Simulation summary

Pt5NiGe2Si2 [Cm]
functional: GGA-PBE
density of states at the Fermi energy: 0.388 states/eV per atom